Compound  Symmetry  System  Method  Remark  Substitution energy E_sub [eV]
BiInO3  R3c  Ge substituting for Bi, 1 in 8  PET-OMat-S (machine-learned potential)  -  0.9
ScRhTe  F-43m  Pd substituting for Rh, 1 in 8  DFT (r2SCAN)  -  1.1
triclinic Zn5Pb5Se8Te2  P1  point defect As(Se) (site 8 of 8), 1 of 16 replaced  DFT (r2SCAN)  -  1.8
scheelite-type BaWO4  I41/a  Re substituting for W, 1 in 4  hybrid DFT (HSE06)  doubtful: it includes the strain energy of another functional's geometry  3.5
CuAu-ordered CuInS2  P-4m2  Mo substituting for In, 1 in 8  SevenNet-0+D3(BJ) (machine-learned potential)  -  0.9
tetragonal NiNb4As  P4/mcc  point defect Ta(Nb), 1 of 16 replaced  r2SCAN+rVV10  -  0.0
stannite SnCdCu2Te4  -  point defect Si(Cd), 1 of 4 replaced  DFT (PBEsol)  doubtful  1.5
orthorhombic AgPt3Sr2Ge4  C222  point defect In(Ge) (site 3 of 3), 1 of 12 replaced  MACE-MPA-0 (machine-learned potential)  -  0.1